Computed values

amorphous In-Zn oxide (In:Zn = 1:2), O atom (bonded to 1 In and 3 Zn at 1.91 to 2.12 Å), defect-free, quenched sample 2 by r2SCAN meta-GGA (remark: such values missed their lab check; a learned potential made the glass) => ¹⁷O QCC (C_Q) 2.24 MHz, asymmetry η_Q of the quadrupole coupling tensor 0.73
GaAs (F-43m) with Si on 3.12% of the Ga sites (6.9×10²⁰ cm⁻³), periodic array of neutral dopants, at the undoped r2SCAN lattice, no spin-orbit coupling by HSE06 on r²SCAN geometries (remark: not checked against measurements) => ratio of free-electron concentration to dopant concentration 1, calculated undoped host band gap 1.304 eV
W(110) (clean surface), reaction Ta(NtBu)(NMe2)3 → Ta(NtBu)(NMe2)2* + NMe2* (Ta(NtBu)(NMe2)3 = (tert-butylimido)tris(dimethylamido)tantalum) at a full inhibitor layer of aniline (bound by aniline → C6H6N* + ½ H2; 2.0 per nm²), less one molecule per cell,, A = 1.48 nm² per cell by r²SCAN+rVV10 (remark: not checked against measurements; an unconfirmed saddle) => transition-state energy referenced to the reactants at infinite separation -2.32 eV, E_a from the adsorbed state 0.16 eV, ΔE_TS, inhibited minus uninhibited surface, each at its best site 2.00 eV
the reaction BH2OC(CF3)(CHC(CF3)(O))* → hfac* + BH2* on Rh(111), hfac: hexafluoroacetylacetonate by rev-vdW-DF2 (remark: this method missed its lab check; a bond is so stretched that an adsorbate may be little more than its pieces; the barrier may be far too high, as the path may not begin at the reactant's lowest pose) => E_TS − E_IS, with the adsorbed reactant as initial state 0.71 eV
gas-phase dissociative ionization e⁻ + VO(OiPr)3 → V(OiPr)3⁺ + O + 2 e⁻ by PBE0-D3(BJ)//ωB97X-D3(BJ) (remark: not checked against measurements) => reaction threshold energy from thermochemistry at 0 K 12.20 eV
amorphous Ga-Zn-O with Ga:Zn = 1:1, Ga atom (bonded to 4 O; 2.93 Å from the defect) at interstitial H (charge -1; as H on metal; nearest metals Zn at 1.6 Å, Ga at 2.2 Å, Ga at 2.4 Å, Ga at 2.9 Å and Ga at 3.0 Å) by HSE06 on r²SCAN geometries (remark: such values missed their lab check; a learned potential made the glass; usually not the lowest form at this charge) => ⁷¹Ga QCC (C_Q) 14.6 MHz
a-HfO₂ with an OH site density of 6.7 sites/nm², reaction Hf(NMe2)4 → HfC8H24N4(H)* (in which the surface's O-H bond parts, with what it took from the surface in brackets; Hf(NMe2)4 = tetrakis(dimethylamido)hafnium) at a full inhibitor layer of 3-hexyne (bound by hexyne + H* → C6H11*; 2.5 per nm²), less one molecule per cell,, A = 1.19 nm² per cell by rev-vdW-DF2//r²SCAN+rVV10 (remark: not checked against measurements; one patch of a glass that a learned potential made) => ΔE_r for forming the adsorbed products from the non-interacting reactants -1.27 eV
boron nitride (space group F4̄3m), complex of O incorporated on the N sublattice and O incorporated on the N sublattice (O_N–O_N), charge 0, atom: B with 1 O at 1.49 Å, 2 N at 1.58 Å and 1 B at 1.72 Å, 1.5 Å from the defect by HSE06 ΔSCF on r²SCAN geometries (remark: such values missed their lab check, which had only other elements) => B 1s core-level binding energy shift from the defect-free crystal -1.28 eV
NiAs-type CuSn, grain-boundary-free, perfectly rough surfaces (p = 0), orientationally averaged by r²SCAN + spin-orbit coupling + a Boltzmann size-effect model (remark: not checked against measurements; its bulk resistivity comes from a calculation that missed its lab check) => 295 K resistivity of a 5 nm-thick film 14.6 μΩ·cm, 295 K resistivity of a 10 nm-thick film 10.5 μΩ·cm, 295 K resistivity of a 20 nm-thick film 8.30 μΩ·cm, 295 K resistivity of a 50 nm-thick film 6.91 μΩ·cm
interstitial O₂ molecule in amorphous In-Ga-Zn oxide (In:Ga:Zn = 2:1:2), for E_F at the CB minimum and a reservoir of O₂ gas, at the edge of a void where it settles at charge 0 as triplet O₂ with a 2.45 Å O–Zn bond, the remaining O having zero metal coordination by HSE06 hybrid DFT (remark: a learned potential made the glass; not checked against measurements, and a related check on crystals missed; without dispersion; one site in one model; includes a lasting rearrangement of the glass) => energy of formation for charge state 0 1.58 eV
a-Si₃N₄ slab terminated by NH₂ (4.3 nm⁻²) and NH (4.3 nm⁻²), reaction hexyne → C6H10* (in which the surface's Si-N bond parts; hexyne = 3-hexyne), 1.16 nm² supercell, gas pressure 10 Pa by transition-state theory on rev-vdW-DF2//r²SCAN+rVV10 (remark: this method missed its lab check on sticking probabilities; its edge-sharing tetrahedra may be unusually reactive; one patch of a glass that a learned potential made; the adsorbed and transition states count from slightly different forms of the surface; the reference surface relaxed to a lower form; the slab has a lower form; the surface rearranged as it relaxed; with estimated vibrations) => log10 k_fwd (k_fwd in s⁻¹, adsorbed reactant) at 250 °C -6.3
SiH₃SiHCl⁺ formation from gaseous Si₂H₅Cl⁺ by neutral loss of H, parent molecule: chlorodisilane by ωB97M-V//ωB97X-D3(BJ) (remark: not checked against measurements) => dissociation energy D_0 1.49 eV
CH₂-bridged OSG (SiCOH) with CH₂ at 25% of the bridging sites (modeled as Si₃₂C₁₆O₄₈H₃₂), one H2O molecule by rev-vdW-DF2 on r²SCAN+rVV10 geometries (remark: not checked against measurements; the glass is a bond-switching model) => activation energy for permeation, from the gas phase to the top of the easiest path through the glass (median of 5 cells) 0.18 eV, median diffusion activation energy E_D (5 cells, maximum along the most favourable pathway through the glass, measured from the most stable site) 0.61 eV
one F atom on free-standing monolayer 1H-MoS2 with O in place of one S of the upper face by HSE06-D3(BJ) on r²SCAN+rVV10 geometries (remark: r2SCAN+rVV10 missed the one such barrier measured; partly strain, at r2SCAN+rVV10's lattice constant) => energy of the penetration transition state with respect to the isolated atom 2.15 eV, energy relative to ½ F2 (at the transition state for passing through) 2.91 eV
In-Ga-Zn oxide (amorphous, 3:1:1 metal atomic ratio), O atom (neighbours In at 2.11 Å (which has 6 O), In at 2.13 Å (4 O), In at 2.26 Å (5 O); 2.68 Å from the defect) at an O vacancy (charge +1; the missing O was bonded to 3 In; nearest metals In at 2.1 Å, In at 2.1 Å, In at 2.1 Å, Ga at 3.5 Å and In at 3.8 Å) by HSE06 on r²SCAN geometries (remark: not checked against measurements; a learned potential made the glass; this form is never the stable one in HSE06) => ¹⁷O a_iso -73.0 MHz, smallest-magnitude principal value of the ¹⁷O hyperfine tensor -59.0 MHz, principal ¹⁷O hyperfine coupling constant of intermediate magnitude -60.0 MHz, oxygen-17 principal hyperfine parameter A of largest magnitude -102 MHz
InGaZnO4 (space group P2/m), vanadium (V, which isn't a vacancy) on Ga's site, with its cations ordered, net spin 0 μB at charge +2 and 1 μB at charge +1 by r2SCAN meta-GGA (remark: such barriers missed their lab check, and real ones can be far lower) => classical h⁺ capture barrier (CCD curve crossing, q_initial = +1) 0.01 eV
gas-phase reaction e + NH₂OH → OH⁺ + NH₂ + 2e, parent molecule: hydroxylamine by CCSD(T)//ωB97X-D3(BJ) => reaction threshold energy from thermochemistry at 0 K 15.54 eV
gallium(III) oxide (space group C2/m), β-gallia structure, lattice parameters b < c < a, monoclinic angle 104°, compressed in the [010] direction with transverse and shear stresses relaxed by r2SCAN meta-GGA => ρv² of the softest acoustic phonon as q → 0 (compressive strain ε = 8%) 17.7 GPa, ρv² of the softest acoustic phonon as q → 0 (compressive strain ε = 10%) 6.5 GPa
bare CoSi2(111), ending in a Si-Co-Si trilayer, C atom (bonded to 3 H and C) of intact adsorbed acetic acid, coverage 0.91 per nm² by RPBE ΔSCF on r²SCAN+rVV10 geometries (remark: not checked against measurements; at best metastable, as a reacted form is lower; the hole is probably overscreened in this small cell; a charge-transfer final state, so the main line may lie higher) => C 1s binding energy shift with respect to C bound to 3 H and another C in gaseous AcOH (adsorbate-free surface's work function added) -0.29 eV
bare Cu(111) versus amorphous SiO2 with 4.1 OH per nm², initial uptake of HfI4 after the inhibitor trimethoxy(propyl)silane (100 Pa; a full layer wherever it stays), precursor at 10 Pa by transition-state theory on r²SCAN+rVV10 (no better than guessing on published processes) (remark: this method missed its lab check on sticking probabilities; first steps on ideal surfaces, not a film's selectivity; one patch of a glass that a learned potential made; the reference surface relaxed to a lower form; the slab has a lower form; this approach missed its lab check on selectivity; uptake on Cu(111) may be too high) => log10(R_Cu(111)/R_SiO₂) for uptake at 150 °C 0.0, log10(R_Cu(111)/R_SiO₂) for uptake at 250 °C 0.0, log10(R_Cu(111)/R_SiO₂) for uptake at 350 °C 0.0
bare Mo(110), reaction BuCN → C5H8N* + H* (by C-H scission; BuCN = pentanenitrile), 1.12 nm² cell by optB88-vdW//r²SCAN+rVV10 (remark: not checked against measurements) => reaction energy from the separated reactants to the adsorbed products, with the surface annealed -3.30 eV
S_O in free-standing monolayer SnO by r²SCAN+rVV10 + spin-orbit coupling (remark: an unsure charge correction; such values missed their lab check) => transition level ε(−1/−2) measured from the VBM 3.37 eV, transition level ε(−1/−2) measured down from the CBM 0.03 eV, position of the -1/-2 defect transition level relative to E_vac -2.49 eV
bare TiN(100) vs. a-Al₂O₃, σ(OH) = 7.2 nm⁻², initial uptake of bis(tert-butylimido)bis(dimethylamido)molybdenum after the inhibitor aniline (100 Pa; a layer with a one-molecule gap in each cell wherever it stays), at 10 Pa precursor by transition-state theory on r²SCAN+rVV10 (no better than guessing on published processes) (remark: this method missed its lab check on sticking probabilities; first steps on ideal surfaces, not a film's selectivity; one patch of a glass that a learned potential made; the slab has a lower form; this approach missed its lab check on selectivity; uptake on TiN(100) is rough) => lg of the uptake rate on TiN(100) relative to that on Al₂O₃, at 150 °C -25.0
freestanding (112̄0)-oriented film of wurtzite AlN (P63mc, 10 cation layers thick), H₂O coverage of 1 per 27 Å² on each side by r²SCAN+rVV10 (remark: not checked against measurements) => ΔE vs. bulk WZ (P63mc) + free H₂O at 0 K 151.4 meV per cation
HfN (space group Fm-3m), Li on Hf's site by r2SCAN meta-GGA (remark: not checked against measurements) => Li impurity formation energy, referenced to bulk Li and bulk Hf 0.05 eV
SiBrI₃⁻(g) → SiI₃⁻(g) + Br(g) by ωB97M-V//ωB97X-D3(BJ) (remark: not checked against measurements) => dissociation energy D_0 1.93 eV
short-circuited W(110)/Hf₀.₅Zr₀.₅O₂(001)/W(110) capacitor with a polar Pca2_1 film, 8 cation planes thick, ordered alloy, bcc W strained to fit the film, abrupt single-domain model, polarization counted from cubic fluorite, with La in place of all the outermost cations and 1/2 O removed for each outermost cation at its top interface, at the top electrode by LDA on r²SCAN+rVV10 geometries (remark: the same calculation in r2SCAN+rVV10 missed its lab check; includes any change in the interface's bonding) => n-type Schottky barrier for P away from the electrode relative to P toward it 0.65 eV
AlH2(dmap) adsorbed on Al-terminated θ-CuAl2(001), dmap: 1-dimethylamino-2-propoxide by rev-vdW-DF2 (remark: this method missed its lab check on binding energies) => adsorption free energy in the harmonic approximation at 200 °C and 10 Pa -0.77 eV, adsorption free energy in the harmonic approximation at 300 °C and 10 Pa -0.47 eV, adsorption free energy in the harmonic approximation at 400 °C and 10 Pa -0.17 eV
strontium-doped ZrO₂ in the polar Pca2_1 phase, Sr on 3.12% of cation sites with compensating V_O on 1.56% of O sites, (111) film with ε_xx = ε_yy = +3% in the film plane, one Zr₃₁SrO₆₃ SQS supercell, homogeneous reversal, former spacer layers carrying the polarization afterwards and former polar layers acting as spacers by HSE06 on r²SCAN+rVV10 geometries => calculated E_g (at the transition state) 5.27 eV
ordered In₀.₁₂₅Al₀.₈₇₅N (space group Cm), Ca incorporated on the Al sublattice (Ca_Al), ordered alloy, Wyckoff position 2a, coordinated by 4 N at an average distance of 1.91 Å by r2SCAN meta-GGA => N_unpaired (q = 0) 1, N_unpaired (q = -1) 0.0
molybdenum phosphide (space group P6̄m2), free-standing (0001) slab, 0.48 nm thick,, 3 atomic planes thick, molybdenum outermost on each side by r2SCAN meta-GGA (remark: not checked against measurements) => energy ΔE above the bulk crystal at T = 0 K with Mo metal as the reservoir for atoms in excess of stoichiometry 1.305 eV per atom, nominal-area surface energy γ (0 K, excess atoms at the chemical potential of bulk Mo metal) 3.46 J/m²
an interstitial O2 molecule in amorphous In-Ga oxide (In:Ga = 1:2), at a site beside a void where it rests at charge 0 as a triplet O2 molecule, with O bonded to no metal, and O bonded to no metal by HSE06 (relaxed in HSE06) (remark: a learned potential made the glass; not checked against measurements, and a related check on crystals missed; one site in one model) => effective electron correlation energy (U) 0.34 eV